Formula  Symmetry  Method  Result
tetragonal MgMn(SeO4)2  No. 119  r2SCAN+U  hole effective mass in the ab plane 6.6 mₑ; mh* along c 7.4 mₑ
monoclinic Ca2AlSbO6  No. 14  r2SCAN  hole eff. mass (6° from c) 2.1 mₑ; hole effective mass at 6° from the normal to the bc plane 2.1 mₑ; b-axis hole effective mass 3.1 mₑ
monoclinic Na3OsO4(OH)2  No. 11  r2SCAN  b-axis hole effective mass 19 mₑ; hole eff. mass (14° from c) 25 mₑ
triclinic K4ZrO4  No. 2  r2SCAN  mh* (8° from b*) 10 mₑ; hole mass 11° off the a-axis 12 mₑ; effective mass of holes at 14° to the ab-plane normal 32 mₑ
ErCuW2O8  P-1  r2SCAN  effective hole mass along a direction 16 degrees from the crystallographic b axis 2.4 mₑ; hole effective mass at 7° from the normal to the bc plane 3.7 mₑ; hole eff. mass (6° from c) 8.6 mₑ
LiMn2P3O10  P21/m  r2SCAN+U  effective mass of holes at 20° to the ab-plane normal 25 mₑ
CrO(PO4)  Cc  r2SCAN+U  hole mass 13° off the a-axis 3.1 mₑ; b-axis hole effective mass 4.6 mₑ; effective mass of holes at 13° to the ab-plane normal 8.3 mₑ
monoclinic Mn3SnO6  No. 7  r2SCAN+U  b-axis hole effective mass 2.3 mₑ; hole mass 5° off the a-axis 21 mₑ
CoGaO3  R-3  r2SCAN+U  hole effective mass in the ab plane 2.6 mₑ; mh* along c 3.2 mₑ
Nb2S2ICl  Imm2  r2SCAN  hole effective mass along a 1.2 mₑ; b-axis hole effective mass 4.4 mₑ; mh* along c 8.5 mₑ
triclinic PaSe2BrCl  No. 2  r2SCAN+rVV10  mh* (18° from b*) 1.8 mₑ; hole mass 14° off the a-axis 9.9 mₑ
orthorhombic Sr2CaBi2  No. 72  r2SCAN+rVV10  b-axis hole effective mass 0.40 mₑ; mh* along c 0.47 mₑ; hole effective mass along a 6.3 mₑ
rhombohedral CsRbIn2I8  No. 148  r2SCAN+rVV10  hole effective mass in the ab plane 4.5 mₑ; mh* along c 4.3 mₑ
orthorhombic AgScGeS3  No. 63  r2SCAN  b-axis hole effective mass 0.29 mₑ; hole effective mass along a 0.85 mₑ; mh* along c 1.9 mₑ
hexagonal FrAs4O6At  No. 191  r2SCAN+rVV10  hole effective mass in the ab plane 0.60 mₑ
rhombohedral TaNSe  No. 166  r2SCAN+rVV10  hole effective mass in the ab plane 0.32 mₑ; mh* along c 6.1 mₑ